At the r2SCAN+rVV10 with HSE06 band edges level, MgI2 on PtSSe (remark: this method failed a lab check: barrier for holes) shows a barrier height for holes going from PtSSe to MgI2 of 0.784 eV.
According to r2SCAN+rVV10 with HSE06 band edges, WSeTe on SnS (remark: this method failed a lab check: barrier for holes) has a barrier height for holes going from SnS to WSeTe of -0.383 eV.